Computed values

At the PBE level, a Ga₂BAs₃(100) slab in No. 44 (3.8 Å thick film) shows an average nearest-neighbor distance ⟨dNN⟩ of 2.167 angstrom, a distance between the top and bottom atomic planes of the slab of 2.378 angstrom and a shortest interatomic distance d_min of 2.008 angstrom.